## scandium indium aluminum nitride ScIn₃AlN₅ (Imm2, orthorhombic)
r2SCAN results
volume: 14.2 Å³ per atom

## Co₃IrSb₄P₄ (P1, triclinic)
PET-OMat-S+D3(BJ) (machine-learned potential) results
volume: 16.6 Å³ per atom